DFT results

At the r²SCAN+rVV10 level, the (0001) surface of RbGdS2 (R-3m) (ending in half a plane of Rb over S) shows a m_loc of the uppermost Gd sites of 6.96 Bohr magnetons. According to r²SCAN with HSE06 band edges, interstitial O in AuAsO4 (C2/c) (in equilibrium with the phases into which the crystal would decompose) (remark: further charges may be stable) has a midgap formation energy of 2.23 eV. According to r²SCAN, GaYF6(110) surface (Fm-3m, no. 225) (top layer 2 F, then YGaF2, from the bulk band edges) has an EA of 3.06 eV. At the HSE level, Mn2MoP12(20-1) surface (C2/c, no. 15) (top layer P, then P, P and P, from the bulk band edges) shows an IP of 5.81 eV. According to r²SCAN, CoNbB2(001) surface (Pnma, no. 62) (top layer B, then Nb) has a WF of 4.60 eV. According to r²SCAN+rVV10, InYTeS (R3m, no. 160) has a calculated monolayer band gap of 2.04 eV and a calculated monolayer direct band gap of 2.61 eV. According to r²SCAN, triclinic silver dimolybdate(010) surface (top layer 2 O, then O) has an average surface stress (fxx + fyy)/2 (positive in tension) of 1.9 N/m. At the HSE level, SrLi2GeS4(100) surface (I-42m, no. 121) (top layer 2 S, then Li2SrGe, from the bulk band edges) shows an IP of 7.20 eV. At the r²SCAN with HSE06 band edges level, interstitial S (S(i)) in Ho3TbS6 (P21/m, no. 11) (under the most favorable growth conditions for the defect) (remark: further charges may be stable) shows a formation energy (charge 0, Fermi level at VBM) of 1.28 eV, a formation energy (charge -1, Fermi level at VBM) of 3.61 eV and a formation energy (charge -2, Fermi level at VBM) of 5.41 eV. At the r²SCAN+rVV10 with HSE06 band edges level, Hg on Zn's site in HgZnSe2 (Pna21) (in the growth that favours it most) shows a formation energy (charge +2, Fermi level at VBM) of 1.10 eV and a formation energy (charge 0, Fermi level at VBM) of 0.19 eV. According to HSE, the (001) surface of La2Ti4O11 (C2/c) (ending in 2 O over LaTiO, from the bulk band edges) has an EA of 2.34 eV. According to DD-RSH-CAM, a vacant P site (Va(P)) in Al2GaP3 (Cc, no. 9) (4a position with (x, y, z) = (0.37, 0.42, 0.13)) (remark: further charges may be stable) has a (+3/+1) transition level above the valence band of 0.46 eV, a (+3/+1) transition level below the conduction band of 1.98 eV, a (+1/-1) transition level above the valence band of 1.55 eV and a (+1/-1) transition level below the conduction band of 0.89 eV. At the r²SCAN with HSE06 band edges level, Mg on the Ga site (Mg(Ga)) in chalcopyrite AlGaP2 (under the most favorable growth conditions for the defect) shows a formation energy (charge 0, Fermi level at VBM) of 1.62 eV and a formation energy (charge -1, Fermi level at VBM) of 1.71 eV. At the HSE level, a defect pair of C on the O site and C on the O site (C(O)–C(O)) in alpha-alumina (R-3c, no. 167) (remark: C_O–C_O(+6) may not be converged; a level of C_O–C_O may be missing) shows a metastable (+6/+5) transition level above the valence band of 1.42 eV and a metastable (+6/+5) transition level below the conduction band of 6.69 eV. According to r²SCAN, Sn2AuPd3La2(10-10) surface (P3m1, no. 156) (top layer half a plane of Sn, then LaPd2 and, on the other side, top layer half a plane of Sn, then LaPdAu) has an average surface energy of 1.15 J m-2 and an isotropic part of the mean tensile surface stress of 1.4 N/m. At the r²SCAN with HSE06 band edges level, interstitial Y (Y(i)) in YLa3O6 (Ia-3, no. 206) (under the most favorable growth conditions for the defect) shows a formation energy (charge +3, Fermi level at VBM) of -8.09 eV. At the r²SCAN+rVV10 level, AgLaBaTe3(011) surface (Cmcm, no. 63) (top layer Ag, then Te, from the bulk band edges) shows an IP of 5.39 eV. According to r²SCAN+U, Ni4SrO8 (R-3m, no. 166) has a volume of 12.8 A^3/atom. According to HSE, Ca on Zr's site next to Mg on Zr's site in monoclinic ZrO2 (P21/c) (remark: the host may rearrange around Ca_Zr–Mg_Zr(0); shallow levels aren't counted) has a highest stable charge state of 0 e. At the r²SCAN level, a chemically disordered alloy of GaN0.967P0.033 (P63mc, no. 186) shows a mixing energy of 32.4 meV/atom, a symmetric Margules parameter W of 2.008 eV per shared site, a density of 6.03 g/cc and a relative volume of mixing ΔV_mix/V_Vegard of 0.0 %. At the r²SCAN level, the (10-12) surface of LaMg2ZnP3 (P63/mmc) (ending in half a plane of P over Mg, from the bulk band edges) shows an EA of 3.92 eV. At the r²SCAN level, the (211) surface of Sr4MgFe3O12 (Im-3m) (ending in half a plane of O over half a plane of Sr2Fe2, O, 3 O (out of 4 O) and Sr2MgFeO2) shows a WF of 6.05 eV. According to r²SCAN+rVV10 with HSE06 band edges, As on the Se site (As(Se)) in 1T-hafnium diselenide (P-3m1, no. 164) (under the most favorable growth conditions for the defect) (remark: further charges may be stable) has a formation energy (charge +1, Fermi level at VBM) of 1.57 eV and a formation energy (charge -1, Fermi level at VBM) of 1.58 eV. At the r²SCAN with HSE06 band edges level, Pm on the Zn site (Pm(Zn)) in Zn4P6ON12 (I-43m, no. 217) (at the chemical potentials of the host's decomposition phases) (remark: further charges may be stable) shows a midgap formation energy of 2.65 eV.